We ran HSE06 hybrid DFT on ReWCr10 in #2 ((001) plane strained biaxially by +1%) and found that its D(E) averaged from about 0.4 eV below to about 0.4 eV above EF is 0.492 states/eV per atom, its energy relative to the unstrained structure is 4.178 meV/atom and its average in-plane stress (σxx + σyy)/2 (tensile > 0) is 5.466 GPa.

When ScCr2AlO6 in #146 is calculated with r2SCAN meta-GGA (remark: doubtful), the direction-averaged hole mass mh (harmonic mean) is 3.796 mₑ.